Simulation summary

Cd2Hg2STe3 (space group R3m) by r²SCAN+SOC -> calculated band gap Eg 0.0 eV
ordered Hf0.5Ti0.5B2(100) (space group I-4m2), d_slab = 8.0 Å by HSE03 (remark: doubtful: it includes the strain energy of another functional's geometry) -> specific surface energy 3.9 J/m2
Hf3N2 (space group R-3c), (10-11) surface, 9.1 Å film by LDA -> vacuum work function 2.9 eV
Ti3Sb(101) (space group I4/mcm), d_slab = 11.6 Å by HSE06 -> calculated band gap Eg 0.0 eV [experiment: bulk Ti3Sb (phase not stated): band gap = 0 eV (a metal, no gap)]
Ti2Ag(101) (space group I4/mmm), d_slab = 5.6 Å by r2SCAN -> vacuum work function 3.5 eV
VMo4Ir5 (space group P4/mmm) by HSE06 (remark: doubtful: it includes the strain energy of another functional's geometry) -> formation enthalpy -0.4 eV per atom
Mg4Sc5Ni (space group P4/mmm), (110) surface, 9.0 Å film by r²SCAN+rVV10 -> vacuum work function 3.5 eV
InAl3B2P6 (space group P1), Sn substitutional on In (SnIn), 1 of 4 replaced by PET-OMat-S+D3(BJ) (machine-learned potential) -> substitutional energy 0.1 eV